gamma''-iron mononitride, -2.4% biaxial strain in the (001) plane by DFT-PBEsol => calculated electronic band gap 0.0 eV
Ga₄N₃P (P3m1), -1.5% biaxial strain in the (10-10) plane by GFN1-xTB (tight binding) => strain energy Es 3.607 meV/atom, mean in-plane stress (negative in compression) -2.508 GPa
Ag3Zn3CdSn (Pmm2), +0.8% biaxial strain in the (100) plane by MACE-MPA-0 (machine-learned potential) => cell volume per atom 19 Å³ per atom
CaPbTi2O6 (I4mm) by MACE-MPA-0 (machine-learned potential) => lowest q = 0 optical phonon frequency ν_opt (minus sign if imaginary) -50.25 1/cm